First-principles data

When tetragonal BaC4O4 (barium squarate) [I4/mcm] is calculated with DFT-r2SCAN, the lattice contribution to the thermal conductivity along a at 300 K (Boltzmann transport, r2SCAN functional) is 3.05 W m⁻¹ K⁻¹, the lattice thermal conductivity along the b axis at 300 K (BTE, r2SCAN) is 3.05 W m⁻¹ K⁻¹, the r2SCAN BTE lattice thermal conductivity along c at 300 K is 4.49 W m⁻¹ K⁻¹, the MFP below which phonons contribute 50% of κ_lat at 300 K (r²SCAN, BTE) is 36.4 nm, the average lattice thermal conductivity κ_L at 300 K without isotope scattering (Boltzmann transport equation, r2SCAN) is 3.54 W m⁻¹ K⁻¹ and the four-phonon scattering fraction for heat-carrying modes at 300 K from the Boltzmann transport equation with r2SCAN is 13.5 %. When Ge2AsTe4 [C2/m] is calculated with r²SCAN+rVV10, the net magnetic moment μ is 0.00 μ_B/atom. When monoclinic Y5W2O12 [C2/m] is calculated with r²SCAN+U, the bulk modulus is 173 GPa. We ran harmonic phonons in HSE06 (as a correction to r²SCAN's) on tetragonal Zr3GeO8 [I-42m] and found that its HSE06 mean phonon frequency ⟨ω⟩ is 396 cm-1, its harmonic ZPVE at the HSE06 level is 73.7 meV atom⁻¹, its lowest phonon frequency at cell-doubling wavevectors (HSE06, negative if imaginary) is 44 cm-1, its highest HSE06 phonon frequency is 810 cm-1, its rms vibrational amplitude of zirconium along a single axis at 0 K with the HSE06 hybrid functional is 0.0327 angstrom and its Zr mean force constant ⟨F⟩ from HSE06 is 352 N/m. When ilmenite-type magnesium metagermanate (10-17) [R-3] is calculated with r²SCAN+rVV10, the E_surf is 1.52 J/m². We ran DFT-PBEsol on hexagonal Cr3GaC2 [P63/mmc] and found that its theoretical density is 6.89 g/cm³, its decomposition energy ΔE_d (compound minus competing phases) is 76 meV atom⁻¹ and its density of states at the Fermi level is 0.88 per eV per atom. We ran Boltzmann equation in r²SCAN, with Se's mass set to 32.1 on trigonal Y2O2Se (yttrium oxyselenide) [P-3m1] (temperature: 300, mass of: Se, mass: 32.1) and found that its average lattice thermal conductivity at 300 K (BTE, r2SCAN) with the atomic mass of one element changed is 14.16 W m⁻¹ K⁻¹, its r2SCAN Boltzmann-transport lattice thermal conductivity κ_l along the best-conducting direction at 300 K after mass substitution on one element is 15.51 W m⁻¹ K⁻¹, its lattice thermal conductivity along the least conductive direction at 300 K (BTE, r2SCAN, one element's atomic mass modified) is 11.46 W m⁻¹ K⁻¹, its r2SCAN-BTE phonon thermal conductivity anisotropy factor (highest/lowest direction) at 300 K after changing the atomic mass of one element is 1.35, its κ_lat (avg., isotopically pure, 300 K, r2SCAN-BTE, mass of one element modified) is 14.28 W m⁻¹ K⁻¹ and its mean relative phonon linewidth at 300 K (BTE, r2SCAN, one element's mass changed) is 1.17 %. When orthorhombic Ca2InPN4 [Pmn21] is calculated with DFT-HSE06, the net magnetic moment μ is 0.00 μ_B/atom.